## pristine Mo(110) compared to a-SiO2 with a surface OH density of 4.1 per nm², initial uptake of tricarbonyl(cycloheptatriene)molybdenum after the inhibitor bis(dimethylamino)dimethylsilane (100 Pa; a full layer wherever it stays), precursor pressure at the surface 10 Pa
transition-state theory on optB88-vdW//r2SCAN+rVV10 (no better than guessing on published processes) results
remark: r2SCAN+rVV10 missed its lab check on sticking probabilities; first steps on ideal surfaces, not a film's selectivity; one patch of a glass that a learned potential made; the slab has a lower form; this approach missed its lab check on selectivity; uptake on Mo(110) is rough; uptake on SiO2 is rough
log10 of the uptake rate ratio of Mo(110) to SiO2 at 150 °C: 3.0
log10 of the uptake rate ratio of Mo(110) to SiO2 at 250 °C: 2.0
log10 of the uptake rate ratio of Mo(110) to SiO2 at 350 °C: 1.4